Computed values

With WC, we obtain for Cs6BiSbTe6 in R3m (remark: doubtful: it includes the strain energy of another functional's geometry) an energy of mixing ΔE_mix (reference states: Cs₃SbTe₃ and Cs₃BiTe₃, both in space group R3m) of 0.691 meV/atom.